Calculated properties

Task: estimate the LAK on r2SCAN geometries result for an In atom (bonded to 6 O; 3.78 Å from the defect) at an O vacancy (charge +2; the missing O was bonded to 3 In; nearest metals In at 2.1 Å, In at 2.1 Å, In at 2.7 Å, Zn at 3.0 Å and In at 3.8 Å) in amorphous indium zinc oxide with an atomic In:Zn ratio of 5:1 (remark: such values missed their lab check, which had only other elements; a learned potential made the glass).
Answer: ¹¹⁵In nuclear quadrupole coupling constant (C_Q) 147 MHz